crystal	space group	case	theory	remark	result
Ti(CH3CH(CH3)O)4(g) + 4SiH2I2(g) = TiSi2(s) + 2SiI4(g) + 4CH3C(CH3)O(g) + 6H2(g)	-	-	ωB97M(2) with measured sublimation enthalpies and rev-vdW-DF2's formation energy of the solid	the same calculation in ωB97M-V missed its lab check	ΔH(298 K) of reaction 4.42 eV
Hf(NH3)Br3* → Hf(NH3)Br2* + Br* on Hf/N-terminated HfN(100)	-	-	harmonic transition-state theory on rev-vdW-DF2	this method missed its lab check on barriers	log10 of the forward rate constant in s⁻¹ at 200 °C 9.0; log10 of the forward rate constant in s⁻¹ at 300 °C 9.6; log10 of the forward rate constant in s⁻¹ at 400 °C 10.1; log10 of the site-normalized backward rate constant in s⁻¹ at unit coverages, 300 °C 9.5
α-cristobalite SiO2(101) slab bearing 4.9 single silanols (≡Si-OH) per square nanometer of surface	-	band of the antisymmetric C-H stretch of CH3 bonded to N (the higher in wavenumber of 2 such; 6 modes per cell) at the reacting site after the step Ge-O-H* + Hf(NMe2)4 → Ge-O-Hf(NMe2)3* + HNMe2 (earlier: GeCl4 binds at O-H and loses Cl as HCl, then H2O replaces the grafted group's Cl with OH, releasing HCl (three times)), A_cell = 1.6 nm²	r2SCAN+rVV10	the product may have lower forms	d_avg of the bonds involved in the stretching mode 1.094 Å; Cartesian interatomic force constant along the bond 29.3 eV/Å²
aluminum nitride	P63mc	O on N's site at the threading edge (a-type) dislocation, Burgers vector 1/3⟨11-20⟩, line along [0001], glide plane (1-100), core structure: 4 ring, one defect per 10.0 Å of line	HSE06 on r2SCAN geometries	the same calculation in r2SCAN missed its lab check in Si; the clean core has a lower form, which was corrected for	defect–dislocation binding energy at EF = EV + 0.5 eV, positive for attraction 1.33 eV; defect–dislocation binding energy at EF = EV + 3.72 eV, positive for attraction 2.07 eV
hydroxyl-covered wurtzite-type ZnO(0001) bearing 5.6 bridge-bonded OH groups per square nanometer	-	C atom (in C2H5OZn; bonded to 2 H, O and C) of the adsorbed product of the step O-ZnEt* + N2O → O-Zn(OEt)* + N2 (earlier: ZnEt2 binds at O-H and loses Et as C2H6), adsorbate coverage of 0.92 per nm²	PBEsol ΔSCF on r2SCAN+rVV10 geometries	not checked against measurements; the slab has an unscreened polarization field; the product may have lower forms	ΔBE(C 1s) relative to the C bonded to 3 H and C in gaseous diethylzinc -1.16 eV
F-adsorbed Rh(111) (θ = 8.0 F/nm², initially adsorbate-free surface)	-	A = 0.75 nm² per surface cell	r2SCAN+rVV10	from a provisional projection; r2SCAN+rVV10's magnetism here may be an artefact	mean ICOHP in the starting surface of the rhodium–rhodium back bonds that remain intact, surface Rh subsequently bonded to 1 added F -1.27 eV; ICOHP_avg,after of retained Rh–Rh back bonds for surface Rh coordinated by 1 added F -1.18 eV
polar Pca2_1 Hf0.5Zr0.5O2(001) slab between the (110) faces of two molybdenum electrodes shorted together	-	monodomain ferroelectric 10 cation layers thick, bcc Mo strained to be commensurate with it, ordered cation sublattice, sharp interfaces, zero of polarization at cubic fluorite	TASK on r2SCAN+rVV10 geometries	not checked against measurements	Ez in the film (+z along the out-of-plane polarization) -0.5 MV/cm
gas-phase dissociative electron attachment e⁻ + MnCp(CO)(PH3) → MnCp(CO)⁻ + PH3	-	-	r2SCAN-D4//ωB97X-D3(BJ)	not checked against measurements; a ground state's spin is unsure	Eth (thermochemical, 0 K) 0.17 eV